* copper monoxide [I4/m, #87], 600 K: r²SCAN median v$_g$ of heat-carrying phonons along the direction of lowest κ 2.3 km/s, median phonon lifetime (heat-carrying modes, minimum-κ direction) 23 ps
* VCdCuO$_4$ [Cmcm, #63]: r²SCAN frequency of the most intense IR-active phonon 707 cm⁻¹, maximum IR mode intensity 1527 km/mol, combined IR intensity of all vibrational modes 4766 km/mol, highest polar LO phonon frequency 870 cm⁻¹
* ErAsTe [Pnma, #62]: r²SCAN Er-projected ⟨ω$_{ph}$⟩ 101 cm⁻¹, As-projected ⟨ω$_{ph}$⟩ 151 cm⁻¹, Te-projected ⟨ω$_{ph}$⟩ 114 cm⁻¹
* NbLaBa$_2$O$_6$ [C2/m, #12], O 1s level: HSE binding energy relative to the valence band maximum 525.96 eV
* SnMgCu$_2$Te$_4$ [I$\bar{4}$2m, #121]: r2SCAN+rVV10 and r2SCAN average electronic permittivity ε$_{el}$ 11.78
* zincospiroffite (Zn$_2$Te$_3$O$_8$), electrons as charge carriers: HSE06 + SOC S (300 K, doping 1e+18 cm⁻³) -665 μV K⁻¹, S (300 K, doping 1e+19 cm⁻³) -467 μV K⁻¹, S (300 K, doping 1e+20 cm⁻³) -270 μV K⁻¹, S (300 K, doping 1e+21 cm⁻³) -83 μV K⁻¹
* Cr(SO4)F [P-1]: r2SCAN+U vibrational contribution to the free energy at 50 K 93 meV atom⁻¹, vibrational contribution to the free energy at 100 K 92 meV atom⁻¹, vibrational contribution to the free energy at 200 K 85 meV atom⁻¹, vibrational contribution to the free energy at 298 K 72 meV atom⁻¹, vibrational contribution to the free energy at 600 K 2 meV atom⁻¹, vibrational contribution to the free energy at 1000 K -143 meV atom⁻¹
* Sc$_2$MgTe$_4$ [Fd$\bar{3}$m, #227]: r²SCAN m$_h$* (Fröhlich model) 0.50 m_0, electron Fröhlich mass 0.41 m_0
* C$_4$H$_{12}$O$_{14}$P$_2$Zn [P$\bar{1}$, #2]: r2SCAN+rVV10 square root of the per-axis mean-square displacement (MSD) of Zn at 298 K 0.109 Å, square root of the per-axis mean-square displacement (MSD) of H at 298 K 0.186 Å, square root of the per-axis mean-square displacement (MSD) of C at 298 K 0.136 Å, square root of the per-axis mean-square displacement (MSD) of P at 298 K 0.103 Å, square root of the per-axis mean-square displacement (MSD) of O at 298 K 0.145 Å
* V$_4$NiCuO$_{12}$ [C2, #5]: r2SCAN+U specific heat at constant volume at 298 K 0.632 J/(g K)
* CuC$_6$H$_8$O$_4$·2H$_2$O [P$\bar{1}$, #2]: r2SCAN+rVV10 (remark: without LO-TO splitting) highest optical phonon frequency at Γ 3152 cm⁻¹
* Sr2NiN2 [I4/mmm], at 300 K: r²SCAN single-grain lattice thermal conductivity κ$_l$ (a axis, 100 nm grain) 6.0 W/m-K, intragranular κ$_{lat}$ along the b axis (grain size 100 nm) 6.0 W/m-K, lattice contribution to the thermal conductivity along c within one grain of size 100 nm 7.0 W/m-K